Calculations on Ac2Rh3Zn (R-3m) with r2SCAN yield a magnetic moment of 0.00 μB/atom. Calculations on Chevrel-type NaMo₆S₈ with PBEsol yield a volume of 17.9 Å³/atom. With r2SCAN, we obtain for Föppl-structure dilithium peroxide an electron effective mass of 0.94 m_e. Calculations on Ba2SiP4 (I-42d) with r2SCAN+rVV10 yield a density of 3.93 g/cm³, an energy above competing phases of -24 meV/atom and a cohesive energy of 4.32 eV/atom.